DFT results

Q: What does B2GP-PLYP-D3(BJ)//ωB97X-D3(BJ) give for the loss of F⁻ from Si(SiH₃)F₃ on gas-phase electron attachment to leave neutral Si(SiH₃)F₂ (remark: not checked against measurements)?
A: The thermodynamic threshold energy at 0 K is 3.42 eV.